Calculated properties

HSE run on 4H-silicon carbide, Cu substitutional on Si (Cu(Si)), Wyckoff 2b site, 4-fold coordinated by C, mean neighbour distance 1.89 Å (remark: this method missed its lab check on levels) finished: emission width at 300 K (hole capture at charge -2) = 0.37 eV
HSE06 on r²SCAN geometries run on hexagonal AlN (P63mc) with Pb substituting for 2.78% of the Al atoms (1.3×10²¹ cm⁻³), periodic dopants in the neutral charge state, lattice vectors of the r2SCAN-relaxed undoped host, spin-orbit effects omitted (remark: not checked against measurements) finished: calculated mean energy of the majority-spin impurity band in the gap (above the valence band edge) = 2.92 eV, calculated bottom of the majority-spin impurity band in the gap (above the valence band edge) = 2.74 eV, calculated top of the majority-spin impurity band in the gap (above the valence band edge) = 2.99 eV, filling of the majority-spin impurity band in the gap = 100 %, share on Pb of the majority-spin impurity band in the gap = 36 %, share on Pb's neighbors of the majority-spin impurity band in the gap = 52 %
HSE run on monoclinic ZrO2 in P21/c, F on O's site next to Ga on Zr's site, charge +1, spin 1/2, on the O site with 3 Zr at a mean 2.09 Å, about C1 symmetry, nucleus: O with 1 Ga at 2.12 Å and 2 Zr at 2.30 to 2.33 Å, with the most spin (remark: a lower, rearranged state exists) finished: isotropic ¹⁷O hyperfine coupling a = -49.1 MHz, axial ¹⁷O hyperfine coupling b (A∥ = a + 2b) = -130 MHz, quadrupole coupling eQVzz/h of ¹⁷O = -14.6 MHz, field-gradient asymmetry η = 0.31, net spin on the atom (in its Voronoi cell) = 0.898 electrons, net s spin on the atom (in its PAW sphere) = 0.013 electrons
harmonic transition-state theory on optB88-vdW//rev-vdW-DF2 run on reaction cyclo[C(CH3)(NCH3)N(CH3)SiH]* → SiHC(CH3)(NCH3)2* on Ni/Si-terminated NiSi(010) (axes b < a < c) (remark: the same calculation in rev-vdW-DF2 missed its lab check on barriers) finished: log10 of the forward rate constant in s⁻¹ (200 °C) = 10.7, log10 of the forward rate constant in s⁻¹ (300 °C) = 11.1, log10 of the forward rate constant in s⁻¹ (400 °C) = 11.4, log10 of the backward rate constant in s⁻¹ (300 °C) = 9.4
HSE run on diamond (carbon), substitutional Hf impurity (Hf(C)), charge -1, spin 1/2, about D2d symmetry, nucleus: Hf with 12 C at 1.92 to 2.60 Å, part of the defect and with the most spin (remark: hardly checked against measurements for such a metal; the orbital term is left out, and may be large; the isotropic part lacks core polarization) finished: principal ¹⁷⁷Hf hyperfine value (smallest in size) = -7.40 MHz, principal ¹⁷⁷Hf hyperfine value (middle in size) = -7.40 MHz, principal ¹⁷⁷Hf hyperfine value (largest in size) = -34.7 MHz
r²SCAN run on tantalum metal in No. 229, Co solute atom at an Ta lattice site, coherent TB on (112),, translated along the interface relative to the ideal geometry (remark: not checked against measurements) finished: segregation energy (on the site nearest the fault plane, negative if bound) = 0.148 eV, segregation energy (on the lowest site near the fault, negative if bound) = -0.035 eV
harmonic transition-state theory on rev-vdW-DF2 run on Rh(CH2CHCH2)(CO)2* → Rh(CH2CHCH)(CO)2* + H* on Al/Rh-terminated RhAl(110) with 5.9 preadsorbed CH3 per nm², in-plane cell area 1.01 nm² (remark: this method missed its lab check on clean surfaces' barriers; the barrier may be too high, as the path starts above the reactants' lowest state; the layer rearranges into a higher form than its reference, and a lower one may exist; may be too fast, as any rise to the separated fragments isn't counted) finished: log10 of the forward rate constant in s⁻¹ (200 °C) = -4.8, log10 of the forward rate constant in s⁻¹ (300 °C) = -1.6, log10 of the forward rate constant in s⁻¹ (400 °C) = 0.6, log10 of the reaction probability per collision from the gas (300 °C, if the layer doesn't block it) = -3.1
r²SCAN on HSE06 geometries run on HfSiO4 in I41/amd, La on Hf's site next to interstitial H, charge +1, spin 1/2, about C1 symmetry, nucleus: La with 8 O at 2.24 to 2.50 Å and 1 H at 2.64 Å, part of the defect, 4.79 Å from the atom with the most spin (remark: the defect's images may have set the spin's place; the isotropic part lacks core polarization) finished: isotropic ¹³⁹La hyperfine coupling a = 21.7 MHz, axial ¹³⁹La hyperfine coupling b (A∥ = a + 2b) = 11.5 MHz
BEEF-vdW on rescaled rev-vdW-DF2 geometries run on inward diffusion of Cl at the Si-terminated hexagonal MoSi2(10-11) surface, 1.4 × 10¹⁴ Cl atoms/cm², from the preferred adsorption site to the preferred site up to 2.15 Å below the surface (remark: not checked against measurements; a lower route may have been missed; the saddle leads to a state with a displaced host atom) finished: overall barrier (without zero-point energy) = 8.07 eV
r²SCAN+rVV10 run on Zn single atom on defective free-standing 1H-WSe2 monolayer with a four-atom vacancy (1 W + 3 neighbouring Se) cut from the upper side (remark: this method missed its lab check) finished: binding energy (at its deepest site, against the free atom, positive if bound) = 1.80 eV, energy relative to the free atom (at the transition state for passing through) = -1.46 eV, energy relative to bulk Zn (at its deepest site) = -0.12 eV, energy relative to bulk Zn (at the transition state for passing through) = 0.23 eV, energy relative to an adatom on the pristine sheet (at its deepest site) = -1.62 eV, energy relative to an adatom on the pristine sheet (at the transition state for passing through) = -1.28 eV
HSE06 ΔSCF on r²SCAN+rVV10 geometries run on monoclinic HfO2(001) after fluorination, with 7.6 F atoms/nm² in bridge sites, surface Hf atom (bonded to 4 O and 2 F, and to F of the adsorbate; 1.0 Å below the adsorbate-free surface's top heavy atom) beside intact adsorbed ClF3, 0.95 nm⁻² coverage (remark: its lab check passed, but had no case like this; one of several forms of this termination; the surface is metastable, as it has a lower form; at best metastable, as a reacted form is lower; less sure for a transition metal in a compound) finished: core-level Hf 4f7/2 binding-energy shift (relative to the substrate's own line) = 0.22 eV
r²SCAN+rVV10 run on hydroxylated β-Ga2O3(010), with 5.8 terminal OH and 5.8 bridging OH per nm², reaction O-Sn(NMe2)3* + H2O → O-Sn(NMe2)2(OH)* + HNMe2 (co-reactant's ligand exchange; following O-H* + Sn(NMe2)4 → O-Sn(NMe2)3* + HNMe2; the grafted Sn is bonded to one O and one OH of the surface), 1.37 nm² cell (remark: the reference surface relaxed to a lower form) finished: length of the new Sn-O bond in the product = 2.29 Å, length of the new H-O bond in the product = 0.96 Å
ωB97X-D3(BJ) run on gas-phase protonolysis TS for MoI4 + CH3OH → Mo(CH3O)I3 + HI, reaction path with spin multiplicity 3 finished: magnitude of the imaginary frequency = 780 cm-1, total Hirshfeld charge on the first reactant's atoms = -0.02 e, net spin population on the first reactant's atoms = 1.95
rev-vdW-DF2 run on adsorbed N atom on the Si-terminated NbSi2(10-12) surface precovered with 3.9 Cl atoms/nm², in-plane cell area 1.53 nm² finished: shortest bond from adsorbate N to surface Si = 1.73 Å, shortest bond from adsorbate N to surface Nb = 2.23 Å
DD-PBE0 on HSE06 geometries run on gallium(III) nitride, Sc–Cd defect pair (Sc(Ga)–Cd(Ga)), charge 0, spin 1/2, about Cs symmetry, nucleus: Ga with 4 N at 1.94 to 1.95 Å, 4.37 Å from the atom with the most spin, mean of 2 alike finished: quadrupole coupling eQVzz/h of ⁶⁹Ga = 2.49 MHz, net spin on the atom (in its Voronoi cell) = 0.000 electrons
HSE06 on r²SCAN geometries run on amorphous In-Ga-Zn oxide (In:Ga:Zn = 1:4:1), O atom (bonded to 3 Ga; 3.14 Å from the defect) at interstitial H (charge -1; as H on metal; nearest metals Zn at 1.8 Å, In at 1.9 Å, Ga at 2.9 Å, Zn at 2.9 Å and In at 3.1 Å) (remark: such values missed their lab check; a learned potential made the glass; usually not the lowest form at this charge) finished: quadrupole coupling C_Q of ¹⁷O = 4.36 MHz